{"compound": "tetragonal PrRh2Si2", "space_group": "I4/mmm", "system": "(100)-oriented surface, 4.0 Å thick film", "method": "PBEsol+U+SOC", "remark": "doubtful: it includes the strain energy of another functional's geometry", "surface energy [J/m²]": 1.9}